## PbSrBa$_2$Te$_4$ [P2/m]
HSE06 hybrid DFT results
calculated smallest direct gap: 2.642 eV

## AlIn$_3$P$_3$As [Amm2]
DFT (PBEsol) results
lowest optical phonon at the zone centre (negative if imaginary): 49.28 cm⁻¹